compound  symmetry  case  theory  energy relative to the unstrained cell [meV/atom]  mean in-plane stress, positive in tension [GPa]
TaWCo6  P4/mmm, tetragonal  -3.6% biaxial strain parallel to (001)  EAM (force field)  11.14  -4.953